Simulation summary

Formula	Case	Method	Remark	ΔE_mix vs. isostructural 2D InI and 2D TlI [meV/atom]
Tl5InI6	sheet	r2SCAN	doubtful: it includes the strain energy of another functional's geometry	0.672
TlIn₂I₃	nanosheet	PBE	-	0.592